Computed values

With transition-state theory on rev-vdW-DF2//r2SCAN+rVV10, we obtain for the reaction C4H9S* → C4H9* + S* at a full inhibitor layer of butanethiol (bound by BuSH → C4H9S* + ½ H2; 5.6 per nm²) on pristine (100) surface of TiN (1.78 nm² supercell) (remark: r2SCAN+rVV10 missed its lab check on layers' densities and losses; the loss may only thin the layer; the product can fall back, so it assumes a further step that takes 1 s; the products may lie far above their lowest places) a log10 of the net rate per site in s⁻¹ at 150 °C, ignoring competing reactions of -26.4, a log10 of the net rate per site in s⁻¹ at 250 °C, ignoring competing reactions of -21.3, a log10 of the net rate per site in s⁻¹ at 350 °C, ignoring competing reactions of -17.8 and a log10 of the net rate per site in s⁻¹ at 450 °C, ignoring competing reactions of -15.3.
With optB88-vdW//rev-vdW-DF2, we obtain for atomic Ni adsorbed on Al/Ni-terminated NiAl(110) precovered with 2.4 Ni(Cp) per nm² (surface cell area 1.64 nm²) (remark: the same calculation in rev-vdW-DF2 missed its lab check on clean surfaces; the clean surface's cell may differ in width) a shift in adsorption energy vs. the clean surface (positive if weaker) of -0.40 eV.
Calculations on a Cl atom (bonded to Si; Cl-Si 2.08 Å) of intact adsorbed SiH2Cl2 on Si(100)-(2×1), with one NH2 and one H on each dimer, and every NH2 on the same side of the row (coverage 0.85 per nm²) with PBEsol ΔSCF on r2SCAN+rVV10 geometries (remark: its lab check passed, but had no case like this; at best metastable, as a reacted form is lower) yield a Cl 2p3/2 binding energy (referenced to the vacuum level of the adsorbate-free surface, calibrated to one measured line) of 203.76 eV.
Calculations on La on Zr's site in monoclinic ZrO2 [P21/c] (charge 0, spin 1/2, about C1 symmetry, nucleus: Zr with 7 O at 2.04 to 2.26 Å, 3.18 Å from the atom with the most spin) with HSE06 (remark: a lower, rearranged state exists; the isotropic part lacks core polarization) yield a Zr-91 spin-dipolar hyperfine constant A$_{dip}$ (A∥ = A$_{iso}$ + 2A_dip) of 0.16 MHz.
Calculations on the (32$\bar{5}$3) twin in hcp Ru with r2SCAN yield a distance from the center of the largest interstitial hole to the nearest nucleus of 2.04 Å.
Calculations on antiperovskite Ni$_3$CdN (relaxed using the r2SCAN functional) with HSE06 + Boltzmann transport with a constant relaxation time (remark: the same calculation in r2SCAN missed its lab check on Hall coefficients for a constant mean free path; the mean Hall coefficient's sign depends on the scattering that is assumed) yield an ordinary R$_H$ at 295 K (low-field limit, negative if electron-like) of 0.046 ×10⁻¹⁰ m³/C.
With r2SCAN-D4//PBE0-D3(BJ), we obtain for the gas-phase reaction Ba(OiPr)2 → Ba(OH)(OiPr) + propene (remark: not checked against measurements) a H$_{TS}$ − H$_{reactants}$ at 298 K, single step of 247.5 kJ mol⁻¹.
Calculations on Va$_{\mathrm{Ge}}$ in zinc-blende SiGe [#216] (an ordered alloy, charge -1, spin 1/2, about Cs symmetry, nucleus: Si with 3 Ge at 2.42 to 2.47 Å, 3.33 Å from the atom with the most spin) with r2SCAN on HSE06 geometries (remark: a lower, rearranged state exists; the state is in doubt; the ground state is unsure) yield a Voronoi spin population of the atom of 0.198 electrons.